Simulation summary

CaY2F8 in Fmm2 was studied in r²SCAN, where its Y 4d orbital occupancy per atom equals 0.9, its occupied Y 4d band centre relative to the VBM equals -2.11 eV, its F 2p orbital occupancy per atom equals 5.6 and its occupied F 2p band centre relative to the VBM equals -1.33 eV.
Within r²SCAN+rVV10, BaScSb in I4/mmm is found to have a Sb 5p orbital occupancy per atom of 4.5 and an occupied Sb 5p band centre relative to EF of -2.81 eV.
In2MoTeO8 in Cmmm, No. 65 was studied in r²SCAN, where its Te 5s orbital occupancy per atom equals 1.2, its occupied Te 5s band centre relative to EF equals -10.03 eV, its Te 5p orbital occupancy per atom equals 1.5, its occupied Te 5p band centre relative to EF equals -7.36 eV, its O 2p orbital occupancy per atom equals 4.9 and its occupied O 2p band centre relative to EF equals -4.73 eV.
Within r²SCAN, Y3AuAl3 in C2/m, No. 12 is found to have an Y 4d orbital occupancy per atom of 2.0, an occupied Y 4d band centre relative to EF of -1.60 eV, an Au 5d orbital occupancy per atom of 9.5, an occupied Au 5d band centre relative to EF of -5.27 eV, an Al 3p orbital occupancy per atom of 2.5 and an occupied Al 3p band centre relative to EF of -1.97 eV.
Co4TeO8 in P-1, No. 2 was studied in r²SCAN+U, where its Co 3d orbital occupancy per atom equals 7.1, its occupied Co 3d band centre relative to the VBM equals -3.06 eV, its Te 5s orbital occupancy per atom equals 0.7, its occupied Te 5s band centre relative to the VBM equals -10.18 eV, its Te 5p orbital occupancy per atom equals 1.2 and its occupied Te 5p band centre relative to the VBM equals -6.34 eV.
Within r²SCAN, La2Sc2Pt2O in I4/mmm, No. 139 is found to have a La 5d orbital occupancy per atom of 2.2, an occupied La 5d band centre relative to EF of -2.02 eV, a La 4f orbital occupancy per atom of 0.2, an occupied La 4f band centre relative to EF of -2.37 eV, a Sc 3d orbital occupancy per atom of 1.7 and an occupied Sc 3d band centre relative to EF of -2.75 eV.
Within r²SCAN, Pd3Au8 in C2/m, No. 12 is found to have a Pd 4d orbital occupancy per atom of 9.5, an occupied Pd 4d band centre relative to EF of -2.14 eV, an Au 5d orbital occupancy per atom of 9.7 and an occupied Au 5d band centre relative to EF of -4.15 eV.
Within r²SCAN, La3Sn2Ge2 in Immm, No. 71 is found to have a Sn 5p orbital occupancy per atom of 2.6, an occupied Sn 5p band centre relative to EF of -2.28 eV, a Ge 4s orbital occupancy per atom of 1.3, an occupied Ge 4s band centre relative to EF of -8.80 eV, a Ge 4p orbital occupancy per atom of 2.8 and an occupied Ge 4p band centre relative to EF of -2.99 eV.
C24H22N4O6 in P-1 was studied in r²SCAN+rVV10, where its C 2p orbital occupancy per atom equals 2.7, its occupied C 2p band centre relative to the VBM equals -5.15 eV, its H 1s orbital occupancy per atom equals 0.6, its occupied H 1s band centre relative to the VBM equals -6.57 eV, its O 2p orbital occupancy per atom equals 4.6 and its occupied O 2p band centre relative to the VBM equals -3.53 eV.
Within r²SCAN, Cu8Au4In in Pmm2, No. 25 is found to have an In 5p orbital occupancy per atom of 2.4 and an occupied In 5p band centre relative to EF of -3.55 eV.
HfZrGe2Sb2 in P4mm, No. 99 was studied in r²SCAN, where its Ge 4p orbital occupancy per atom equals 2.7, its occupied Ge 4p band centre relative to EF equals -3.09 eV, its Sb 5s orbital occupancy per atom equals 1.6, its occupied Sb 5s band centre relative to EF equals -9.30 eV, its Sb 5p orbital occupancy per atom equals 3.4 and its occupied Sb 5p band centre relative to EF equals -2.77 eV.
Within r²SCAN+rVV10, P in Pm, No. 6 is found to have a P 3p orbital occupancy per atom of 3.3 and an occupied P 3p band centre relative to the VBM of -4.24 eV.
TbMnGe in Pnma, No. 62 was studied in r²SCAN, where its Tb 5d orbital occupancy per atom equals 2.3, its occupied Tb 5d band centre relative to EF equals -2.27 eV, its Mn 3d orbital occupancy per atom equals 5.5, its occupied Mn 3d band centre relative to EF equals -3.33 eV, its Ge 4s orbital occupancy per atom equals 1.4 and its occupied Ge 4s band centre relative to EF equals -9.05 eV.
Within r²SCAN, K2CdPb in Cmcm, No. 63 is found to have a K 3p orbital occupancy per atom of 6.0, an occupied K 3p band centre relative to the VBM of -15.43 eV, a Cd 4d orbital occupancy per atom of 10, an occupied Cd 4d band centre relative to the VBM of -9.02 eV, a Pb 6s orbital occupancy per atom of 1.8 and an occupied Pb 6s band centre relative to the VBM of -8.10 eV.
Within r²SCAN, RbK3(SO4)2 in P-3m1, No. 164 is found to have an O 2p orbital occupancy per atom of 5.0 and an occupied O 2p band centre relative to the VBM of -2.41 eV.
Within r²SCAN, Nb4C2BiAs in P-6m2, No. 187 is found to have a Bi 6p orbital occupancy per atom of 3.3, an occupied Bi 6p band centre relative to EF of -3.83 eV, an As 4s orbital occupancy per atom of 1.5, an occupied As 4s band centre relative to EF of -11.88 eV, an As 4p orbital occupancy per atom of 3.6 and an occupied As 4p band centre relative to EF of -3.95 eV.
Within r²SCAN, CoCr2Te4 in C2/m is found to have a Te 5p orbital occupancy per atom of 4.4 and an occupied Te 5p band centre relative to EF of -3.17 eV.
Sc12Os3Br16 in P-1, No. 2 was studied in r²SCAN+rVV10, where its Sc 3d orbital occupancy per atom equals 1.8, its occupied Sc 3d band centre relative to the VBM equals -2.60 eV, its Os 5d orbital occupancy per atom equals 7.1, its occupied Os 5d band centre relative to the VBM equals -2.13 eV, its Br 4p orbital occupancy per atom equals 5.4 and its occupied Br 4p band centre relative to the VBM equals -4.31 eV.
Rb3GaS3 in C2/m was studied in r²SCAN+rVV10, where its Rb 4p orbital occupancy per atom equals 6.0, its occupied Rb 4p band centre relative to the VBM equals -10.21 eV, its Ga 4s orbital occupancy per atom equals 1.0, its occupied Ga 4s band centre relative to the VBM equals -6.75 eV, its Ga 4p orbital occupancy per atom equals 1.8 and its S 3p orbital occupancy per atom equals 5.0.
BaMgZn2Ga in Imm2, No. 44 was studied in r²SCAN, where its Ga 4p orbital occupancy per atom equals 3.6 and its occupied Ga 4p band centre relative to EF equals -1.65 eV.
Within r²SCAN, Y2MnFeGe2C in Cm is found to have an Y 4d orbital occupancy per atom of 2.1, a Mn 3d orbital occupancy per atom of 5.7, an occupied Mn 3d band centre relative to EF of -2.78 eV, a Fe 3d orbital occupancy per atom of 6.7, an occupied Fe 3d band centre relative to EF of -2.59 eV and a Ge 4s orbital occupancy per atom of 1.4.
Pd6Sn2P in P-62m, No. 189 was studied in r²SCAN, where its Pd 4d orbital occupancy per atom equals 9.3, its occupied Pd 4d band centre relative to EF equals -3.68 eV, its Sn 5s orbital occupancy per atom equals 1.4, its occupied Sn 5s band centre relative to EF equals -8.54 eV, its Sn 5p orbital occupancy per atom equals 2.6 and its occupied Sn 5p band centre relative to EF equals -4.23 eV.
Within r²SCAN+rVV10, CaLaCuTe3 in Cmcm, No. 63 is found to have a La 5d orbital occupancy per atom of 2.0, a La 4f orbital occupancy per atom of 0.2, an occupied La 4f band centre relative to the VBM of -1.34 eV, a Cu 3d orbital occupancy per atom of 9.8, an occupied Cu 3d band centre relative to the VBM of -2.05 eV and a Te 5s orbital occupancy per atom of 1.7.
Within r²SCAN, Cr3P in I-4, No. 82 is found to have a Cr 3d orbital occupancy per atom of 5.1, an occupied Cr 3d band centre relative to EF of -2.25 eV, a P 3p orbital occupancy per atom of 3.8 and an occupied P 3p band centre relative to EF of -5.20 eV.